Sn5C3 in P-43m
functional: BLYP
enthalpy of formation: 0.97 eV per atom

V4ZrN5 in Immm
functional: GGA-PBEsol
mean atomic volume: 9.2 Å³ per atom